## Si, Ta in an interstitial position (Ta_i), charge +1, spin 1, about C3v symmetry, nucleus: Si with 4 Si at 2.35 to 2.44 Å and 1 Ta at 2.75 Å, 2.75 Å from the atom with the most spin, mean of 3 alike
HSE results
remark: the ground state is unsure; sensitive to the k-mesh
net spin on the atom (in its Voronoi cell): 0.126 electrons
net s spin on the atom (in its PAW sphere): 0.002 electrons
net p spin on the atom (in its PAW sphere): 0.042 electrons
net d spin on the atom (in its PAW sphere): 0.001 electrons

## rutile SnO2, Mg dopant on a Sn site (MgSn), charge +1, spin 3/2, about Cs symmetry, nucleus: Sn with 6 O at 2.02 to 2.08 Å, 4.26 Å from the atom with the most spin, mean of 2 alike
r²SCAN on HSE06 geometries results
remark: a lower, rearranged state exists; the ground state is unsure
net spin on the atom (in its Voronoi cell): -0.001 electrons

## anatase TiO2, N dopant on an O site (NO), charge 0, spin 1/2, about C2v symmetry, nucleus: O with 3 Ti at 1.92 to 1.99 Å, 3.12 Å from the atom with the most spin, mean of 2 alike
r²SCAN on HSE06 geometries results
remark: this charge is never the stable one
net spin on the atom (in its Voronoi cell): 0.011 electrons

## 4H-SiC (space group P6_3mc, hexagonal), W dopant on a Si site (WSi), 4H polytype, charge -1, spin 3/2, on the hexagonal site of Si, about C3v symmetry, nucleus: W with 4 C at 2.03 to 2.09 Å, part of the defect and with the most spin
HSE results
net spin on the atom (in its Voronoi cell): 1.662 electrons
net s spin on the atom (in its PAW sphere): 0.119 electrons
net p spin on the atom (in its PAW sphere): 0.011 electrons
net d spin on the atom (in its PAW sphere): 1.419 electrons
net f spin on the atom (in its PAW sphere): -0.001 electrons

## HfZrO4 (space group Pc, monoclinic), O vacancy neighboring the Hf vacancy (VO–VHf), polar orthorhombic phase, Hf and Zr in alternate (001) planes, charge -3, spin 1/2, on the O site with 2 Hf and 1 Zr at a mean 2.11 Å, about C1 symmetry, nucleus: Zr with 7 O at 2.04 to 2.28 Å, 3.55 Å from the atom with the most spin
PBEsol on HSE06 geometries results
net spin on the atom (in its Voronoi cell): 0.018 electrons

## α-quartz SiO2, F dopant on an O site neighboring an Al dopant on a Si site (FO–AlSi), charge +1, spin 1/2, about C1 symmetry, nucleus: O with 1 Si at 1.65 Å and 1 Al at 1.72 Å, with the most spin
r²SCAN on HSE06 geometries results
remark: HSE06, which gave the structure, may spread the hole too far
net spin on the atom (in its Voronoi cell): 0.353 electrons

## β-Si3N4 (space group P6_3/m, hexagonal), N vacancy neighboring a Si-on-N antisite defect (VN–SiN), charge +1, spin 1/2, on the N site with 3 Si at a mean 1.73 Å and the N site with 3 Si at a mean 1.74 Å, about C1 symmetry, nucleus: Si with 4 N at 1.72 to 1.74 Å, 5.93 Å from the atom with the most spin
HSE results
net spin on the atom (in its Voronoi cell): 0.009 electrons
net s spin on the atom (in its PAW sphere): 0.002 electrons
net p spin on the atom (in its PAW sphere): 0.005 electrons
net d spin on the atom (in its PAW sphere): 0.002 electrons

## HfSiO4 (space group I4_1/amd, tetragonal), Si vacancy neighboring the O vacancy (VSi–VO), charge -1, spin 1/2, about C1 symmetry, nucleus: Si with 4 O at 1.62 to 1.63 Å, 5.46 Å from the atom with the most spin
r²SCAN on HSE06 geometries results
remark: this charge is never the stable one
net spin on the atom (in its Voronoi cell): 0.000 electrons

## zinc blende SiGe, Si vacancy neighboring the Ge vacancy (VSi–VGe), an ordered alloy, charge +1, spin 1/2, about Cs symmetry, nucleus: Si with 4 Ge at 2.39 to 2.42 Å, 3.94 Å from the atom with the most spin, mean of 2 alike
DD-PBE0 on HSE06 geometries results
net spin on the atom (in its Voronoi cell): 0.024 electrons

## monoclinic ZrO2 (space group P2_1/c, monoclinic), Zr vacancy (VZr), charge -3, spin 1/2, about C1 symmetry, nucleus: Zr with 7 O at 2.04 to 2.29 Å, 2.06 Å from the atom with the most spin
PBEsol on HSE06 geometries results
remark: this charge is never the stable one
net spin on the atom (in its Voronoi cell): -0.012 electrons

## baddeleyite-type HfO2, H in an interstitial position neighboring an Al dopant on a Hf site (H_i–Al_Hf), charge -1, spin 1/2, about C1 symmetry, nucleus: Hf with 7 O at 2.07 to 2.23 Å, 3.26 Å from the atom with the most spin
HSE results
remark: this charge is never the stable one
net spin on the atom (in its Voronoi cell): 0.143 electrons
net s spin on the atom (in its PAW sphere): 0.001 electrons
net p spin on the atom (in its PAW sphere): 0.002 electrons
net d spin on the atom (in its PAW sphere): 0.119 electrons

## InGaZnO4 (space group P2/m, monoclinic), Zn-on-Ga antisite defect neighboring a Si dopant on a Ga site (ZnGa–SiGa), Ga and Zn ordered in rows, charge +1, spin 1/2, about C1 symmetry, nucleus: Si with 4 O at 1.64 to 1.68 Å, part of the defect, 5.18 Å from the atom with the most spin
DD-PBE0 on HSE06 geometries results
net spin on the atom (in its Voronoi cell): 0.000 electrons

## zinc-blende GaAs (space group F-43m), F on As's site, charge +1, spin 1/2, about Cs symmetry, nucleus: Ga with 3 As at 2.45 to 2.48 Å, with the most spin
r²SCAN on HSE06 geometries results
remark: this charge is never the stable one
net spin on the atom (in its Voronoi cell): 0.393 electrons

## Si2N2O (space group Cmc21), F on O's site next to a vacancy of N, charge -1, spin 1/2, about C1 symmetry, nucleus: Si with 1 O at 1.66 Å, 2 N at 1.78 to 1.81 Å and 1 Si at 2.52 Å, 3.01 Å from the atom with the most spin
PBEsol on HSE06 geometries results
net spin on the atom (in its Voronoi cell): 0.132 electrons

## c-In2O3, F in an interstitial position neighboring F in an interstitial position (F_i–F_i), charge -1, spin 1/2, about C1 symmetry, nucleus: F with 3 In at 2.19 to 2.26 Å and 3 O at 2.45 to 2.48 Å, part of the defect, 5.3 Å from the atom with the most spin
r²SCAN on HSE06 geometries results
net spin on the atom (in its Voronoi cell): 0.001 electrons

## cubic diamond (C), H in an interstitial position neighboring interstitial C (H_i–C_i), charge 0, spin 1/2, about Cs symmetry, nucleus: C with 4 C at 1.42 to 1.61 Å, 1.42 Å from the atom with the most spin
r²SCAN on HSE06 geometries results
net spin on the atom (in its Voronoi cell): -0.008 electrons